PBEsol + Landauer transport gives hcp Ru (1 1 $\bar{2}$ 10)[1$\bar{1}$00] symmetric tilt boundary (remark: the same calculation in r2SCAN missed its lab check) a specific resistance of 0.750 fΩ m², a mean electron reflection probability of 56.5 % and a Landauer conductance per area of 0.7532 ×10¹⁵ S/m². PBEsol + Landauer transport gives the Σ51 (551)[1-10] symmetric tilt grain boundary in fluorite NiSi2 (remark: the same calculation in r2SCAN missed its lab check on pure metals' clean boundaries) a specific resistance of 1.60 fΩ m², a mean electron reflection probability of 48.3 % and a Landauer conductance per area of 0.3024 ×10¹⁵ S/m². LAK + Landauer transport predicts that the C11b WSi2(110) / one sheet of graphene / C11b WSi2(110) junction (listed from the bottom up, matched at 4:13:4 surface cells, strained by up to 1.2%, each crystal's close-packed rows turned from the last one's by 16° then 16°, taking the sheet's zigzag rows) (remark: the same calculation in r2SCAN missed its lab check on sharp joins of pure metals; an idealized interface; sensitive to the cell, as the crystal has few channels; a lower structure may exist) has a specific resistance of 37.2 fΩ m², a mean electron reflection probability of 82.9 % and a Landauer conductance per area of 0.02231 ×10¹⁵ S/m². LAK + Landauer transport gives the Σ = 3 (22$\bar{1}$)_1/(001)_2 asymmetrical [1$\bar{1}$0] tilt boundary in b.c.c. tantalum (remark: the same calculation in r2SCAN missed its lab check) a specific resistance of 0.580 fΩ m², a mean electron reflection probability (incident from the (22-1) grain) of 48.1 %, a mean electron reflection probability (incident from the (001) grain) of 50.0 % and a Landauer conductance per area of 0.8462 ×10¹⁵ S/m².